1. cyclo[C(CHCH)CCHCHCH]* + O* → cyclo[C(CCH)CCHCHCH]* + OH* on Rh(211): rev-vdW-DF2 C-H distance in the transition state (breaking bond) 1.52 Å, H-O distance in the transition state (forming bond) 1.41 Å, magnitude of the transition state's imaginary frequency (rigid slab) 1768 cm-1, net Bader charge on the adsorbate in the transition state -1.25 e, zero-point correction to the forward barrier -0.18 eV
2. elementary step CHCHC(C)O* + * → CCHC(C)O* + H* on Mo(321): rev-vdW-DF2 C-H distance in the transition state (breaking bond) 1.55 Å, magnitude of the transition state's imaginary frequency (rigid slab) 1073 cm-1, net Bader charge on the adsorbate in the transition state -2.47 e, zero-point correction to the forward barrier -0.11 eV
3. reaction Ru(C6H6)(chd)* → Ru(cyclo[CH2CHCHCHCHCH])(C6H6)* + H* on Ru(0001) precovered with 3.8 NH per nm², 1.59 nm² cell, chd: 1,3-cyclohexadiene: rev-vdW-DF2 C-H distance in the transition state (breaking bond) 1.60 Å, magnitude of the transition state's imaginary frequency (rigid slab) 919 cm-1, net Bader charge on the adsorbate in the transition state -0.15 e, zero-point correction to the forward barrier -0.11 eV
4. *CH3CH + *O → *CH3C + *OH on Ir(211): rev-vdW-DF2 C-H distance in the transition state (breaking bond) 1.36 Å, H-O distance in the transition state (forming bond) 1.26 Å, magnitude of the transition state's imaginary frequency (rigid slab) 1586 cm-1, net Bader charge on the adsorbate in the transition state -0.75 e, zero-point correction to the forward barrier -0.14 eV